Computed values

At the r²SCAN+rVV10 level, a free-standing (110) slab of monoclinic (P21/c) Hf0.5Zr0.5O2 with 5 cation layers (Hf and Zr ordered on alternating planes, unpassivated) (remark: not checked against measurements) shows a mean cation q_Bader (cation layer 1 from the higher-E_vac face) of 2.57 e, a mean cation q_Bader (cation layer 2 from the higher-E_vac face) of 2.65 e, a mean cation q_Bader (cation layer 3 from the higher-E_vac face) of 2.66 e, a mean cation q_Bader (cation layer 4 from the higher-E_vac face) of 2.64 e and a mean cation q_Bader (cation layer 5 from the higher-E_vac face) of 2.59 e.
At the r²SCAN+rVV10 level, a freestanding (110)-oriented tetragonal ZrO2 (P42/nmc) thin film with a thickness of 4 cation layers (reference cell for hkl: 3.6 × 3.6 × 5.2 Å, adsorbate loading per face: 2 H2O per 26 Å²) (remark: not checked against measurements) shows an avg. cation Bader charge, cation layer no. 1 from surface, avg. of both faces of 2.71 e and an avg. cation Bader charge, cation layer no. 2 from surface, avg. of both faces of 2.68 e.